Calculated properties

Compound; System; Theory; Remark; Result
S replacing Si at the interface between C49-TiSi2(010) and Si(001); 0.84×10¹⁴ per cm²; r2SCAN; "a nearly equal site gives another shift; the contact is strongly strained; the reference site may not be converged; an idealized interface; this method failed its lab check"; "segregation energy from bulk Si -3.43 eV; segregation energy from bulk C49-TiSi2 -2.44 eV"
Pt in place of Mo at the interface of MoSi2(110) on Si(001); 1.12×10¹⁴ per cm²; HSE06; "another sort of site lies lower; an idealized interface; the same calculation in r2SCAN failed its lab check"; "E_seg (relative to bulk MoSi2) -2.00 eV; change in electron barrier height upon doping -0.07 eV"